| Formula | Space group | Theory | Computed minimum direct band gap [eV] | Computed band gap with SOC [eV] |
|---|---|---|---|---|
| BiIn3Te3 | Cm | DFT-HSE06 | 0.31 | 0.10 |